DFT results

r2SCAN+U shifted to the HSE06 gap run on CaCoF6 (space group R-3) finished: RI at 589 nm (polarization ⊥ c) = 1.68, c-axis refractive index at 589 nm = 1.69
r2SCAN shifted to the HSE06 gap run on HgHF3 (space group P2_1/c) finished: refractive index at 589 nm nearly normal to the bc plane = 1.59, index of refraction along b at a wavelength of 589 nm = 1.63, refractive index at 589 nm at 9° to the c axis = 1.72
r2SCAN+rVV10 shifted to the HSE06 gap run on Tl2PbHfS4 (space group C2/c) finished: refractive index at 589 nm at 38° to the c axis = 3.34, index of refraction along b at a wavelength of 589 nm = 3.42, refractive index at 589 nm in a direction 18° from the a axis = 3.44
r2SCAN shifted to the HSE06 gap run on Na2Cr2TaSe6 (space group C2/m) finished: index of refraction along b at a wavelength of 589 nm = 1.96, refractive index at 589 nm at 6° to the c axis = 2.64, refractive index at 589 nm nearly normal to the bc plane = 3.10
r2SCAN shifted to the HSE06 gap run on SrAgP (space group I4_1md) finished: RI at 589 nm (polarization ⊥ c) = 3.64, c-axis refractive index at 589 nm = 5.33
r2SCAN shifted to the HSE06 gap run on TaNb3S6 (space group P6_322) finished: RI at 589 nm (polarization ⊥ c) = 4.79, c-axis refractive index at 589 nm = 4.29
r2SCAN+U shifted to the HSE06 gap run on SrMnSi4O10 (space group P4/ncc) finished: RI at 589 nm (polarization ⊥ c) = 1.60, c-axis refractive index at 589 nm = 1.59
r2SCAN+rVV10 shifted to the HSE06 gap run on Na3Sr3SbP2 (space group P-62m) finished: RI at 589 nm (polarization ⊥ c) = 3.23, c-axis refractive index at 589 nm = 3.41
r2SCAN+U+rVV10 shifted to the HSE06 gap run on Na2CaMnCl6 (space group R3) finished: RI at 589 nm (polarization ⊥ c) = 1.71, c-axis refractive index at 589 nm = 1.70
r2SCAN shifted to the HSE06 gap run on Y3MnAlS7 (space group P63) finished: RI at 589 nm (polarization ⊥ c) = 2.57, c-axis refractive index at 589 nm = 2.63
r2SCAN+U+rVV10 shifted to the HSE06 gap run on TlAg2MoBr8 (space group P-1) finished: principal refractive index at 589 nm (24° from b) = 2.20, refractive index at 589 nm in a direction 30° from the a axis = 2.34, refractive index at 589 nm at 14° to the c axis = 2.36
r2SCAN+rVV10 shifted to the HSE06 gap run on RbSn2Cl5 (space group I4/mcm) finished: RI at 589 nm (polarization ⊥ c) = 2.16, c-axis refractive index at 589 nm = 2.06
r2SCAN shifted to the HSE06 gap run on Ca2ScTaO6 (space group P2_1/m) finished: index of refraction along b at a wavelength of 589 nm = 2.03, refractive index at 589 nm at 38° to the c axis = 2.06, refractive index at 589 nm in a direction 38° from the a axis = 2.06
r2SCAN+rVV10 shifted to the HSE06 gap run on C8H10N14O4 (space group P-1) finished: principal refractive index at 589 nm (18° from b) = 1.55, refractive index at 589 nm in a direction 50° from the a axis = 1.99, refractive index at 589 nm at 47° to the c axis = 2.12
r2SCAN+rVV10 shifted to the HSE06 gap run on CsZnUSe3 (space group Cmcm) finished: RI at 589 nm (along a) = 2.21, index of refraction along b at a wavelength of 589 nm = 2.31, c-axis refractive index at 589 nm = 2.74
r2SCAN+U shifted to the HSE06 gap run on CuCoMnO4 (space group P4_122) finished: RI at 589 nm (polarization ⊥ c) = 1.97, c-axis refractive index at 589 nm = 1.73
r2SCAN+rVV10 shifted to the HSE06 gap run on RbCeAgS3 (space group Cmcm) finished: RI at 589 nm (along a) = 3.13, index of refraction along b at a wavelength of 589 nm = 2.45, c-axis refractive index at 589 nm = 3.41
r2SCAN+rVV10 shifted to the HSE06 gap run on SrN2I2 (space group C2/m) finished: refractive index at 589 nm at 5° to the c axis = 1.72, index of refraction along b at a wavelength of 589 nm = 1.75, refractive index at 589 nm nearly normal to the bc plane = 1.80
r2SCAN shifted to the HSE06 gap run on MgSn2O2(PO4)2 (space group Fdd2) finished: RI at 589 nm (along a) = 1.73, index of refraction along b at a wavelength of 589 nm = 1.72, c-axis refractive index at 589 nm = 1.71
r2SCAN shifted to the HSE06 gap run on SrNb2O6 (space group C2/m) finished: index of refraction along b at a wavelength of 589 nm = 1.97, refractive index at 589 nm at 5° to the c axis = 1.97, refractive index at 589 nm nearly normal to the bc plane = 2.11
r2SCAN+rVV10 shifted to the HSE06 gap run on FeH3C4PO4 (space group Cc) finished: refractive index at 589 nm in a direction 22° from the a axis = 1.86, refractive index at 589 nm at 39° to the c axis = 1.90, index of refraction along b at a wavelength of 589 nm = 1.90
r2SCAN shifted to the HSE06 gap run on RbTlBe2F6 (space group Imma) finished: RI at 589 nm (along a) = 1.60, index of refraction along b at a wavelength of 589 nm = 1.53, c-axis refractive index at 589 nm = 1.55
r2SCAN+rVV10 shifted to the HSE06 gap run on C15H14O2 (space group P-1) finished: refractive index at 589 nm at 33° to the c axis = 1.60, refractive index at 589 nm in a direction 6° from the a axis = 1.84, principal refractive index at 589 nm (26° from b) = 1.98
r2SCAN+U shifted to the HSE06 gap run on ferroaxinite (Ca2FeAl2HSi4BO16) finished: refractive index at 589 nm in a direction 35° from the a axis = 1.68, refractive index at 589 nm at 25° to the c axis = 1.69, principal refractive index at 589 nm (41° from b) = 1.69
r2SCAN+rVV10 shifted to the HSE06 gap run on BaSn2S3 (space group Pm) finished: refractive index at 589 nm at 14° to the c axis = 3.25, refractive index at 589 nm in a direction 14° from the a axis = 3.50, index of refraction along b at a wavelength of 589 nm = 4.21
r2SCAN shifted to the HSE06 gap run on KGa2VO6 (space group C2/c) finished: refractive index at 589 nm in a direction 35° from the a axis = 1.86, index of refraction along b at a wavelength of 589 nm = 1.87, refractive index at 589 nm at 11° to the c axis = 1.87
r2SCAN+rVV10 shifted to the HSE06 gap run on C8H10ClN3O2 (space group P-1) finished: principal refractive index at 589 nm (35° from b) = 1.61, refractive index at 589 nm in a direction 43° from the a axis = 1.82, refractive index at 589 nm at 51° to the c axis = 1.89
r2SCAN+rVV10 shifted to the HSE06 gap run on Ba2TeS (space group P63/mmc) finished: RI at 589 nm (polarization ⊥ c) = 2.40, c-axis refractive index at 589 nm = 2.41
r2SCAN shifted to the HSE06 gap run on Eu2BN2I (space group P2_1/m) finished: index of refraction along b at a wavelength of 589 nm = 2.47, refractive index at 589 nm at 39° to the c axis = 2.50, refractive index at 589 nm in a direction 37° from the a axis = 2.55
r2SCAN shifted to the HSE06 gap run on KNa3Np2S6 (space group C2/m) finished: refractive index at 589 nm at 17° to the c axis = 2.22, principal refractive index at 589 nm (12° from b) = 2.41, refractive index at 589 nm in a direction 31° from the a axis = 2.53
r2SCAN+U shifted to the HSE06 gap run on Tl2InUI6 (space group R3) finished: RI at 589 nm (polarization ⊥ c) = 2.26, c-axis refractive index at 589 nm = 2.23
r2SCAN+U+rVV10 shifted to the HSE06 gap run on Cs2MnAuCl6 (space group I4/mmm) finished: RI at 589 nm (polarization ⊥ c) = 1.84, c-axis refractive index at 589 nm = 2.13